r2SCAN+D4 run on Br1 Cl5 Hg4 I2 (space group Fmm2) (remark: doubtful: it includes the strain energy of another functional's geometry) finished: energy of mixing from Hg2Br3I and Hg2Cl3I in the Pmm2 structure = 4.398 meV/atom